Calculated properties

Within ωB97M-V//r²SCAN+rVV10, HCl adsorbed on InP(100)-(2×2), ending in P dimers with one H each (molecularly adsorbed at 0.72 per nm²) (remark: not checked against measurements) is found to have an adsorption energy E$_{ads}$ (negative = exothermic) of -0.36 eV.
Within ωB97M-V//ωB97X-D3(BJ), the reactant complex of the gas-phase reaction Ru(EtCp)(dmpd) + C6H5OH → Ru(OC6H5)(EtCp) + Hdmpd (singlet; second reactant: a molecular model of a phenolic hydroxyl; surface modeled: an oxidised carbon mask, or a resist; Hdmpd: 2,4-dimethyl-1,3-pentadiene, dmpd: 2,4-dimethylpentadienyl) (remark: not checked against measurements) is found to have a relative enthalpy at 298 K (vs. separated reactants) of -40.3 kJ mol⁻¹.